Formula & Symmetry & System & Method & Result \\
\hline
Sc4N2Te3 & Pnma & substitutional Y on the Sc site (9-fold site), 1 of 16 replaced & DSH & computed max. energy gap near EF 2.155 eV; computed HOMO-LUMO energy gap ΔEHL 2.155 eV \\
AsP5 & - & neutral P vacancy (site 4 of 5) in a sheet, As-rich limit, 30-atom supercell & BEEF-vdW & formation energy 1.61 eV \\
CsTl4I5 & Immm & - & r2SCAN & heat of formation -1.06 eV atom⁻¹ \\
(100) TaNa2RbSe4 surface & I-42m & t_film = 7.5 Å & HSE06 & computed smallest valence-to-conduction band gap at the same k-point 3.075 eV \\
Cd3Zn5Hg2S2Te8 & P1 & - & PBEsol & volume 28.8 Å3/atom \\
Sc4RhNi2 & R-3m & neutral Ni interstitial, 28-atom cell & WC & density of states within about 0.4 eV of the Fermi energy 0.669 states/eV per atom \\
Rh2AgZn3 & Cmmm & (010) surface, 6.3 Å film & PET-MAD-S 1.6 (machine-learned potential) & surface energy σ 1.65 J m⁻² \\
Hf4S4TeSe3 & - & sheet & rev-vdW-DF2 & EA 5.15 eV \\